Computed values

Task: estimate the r2SCAN result for the (010) surface of Ba8IrPtAu2 [P2/m] (ending in half a plane of Ba2Pt over Ba2Au).
Answer: tensile surface stress averaged over directions 0.2 N/m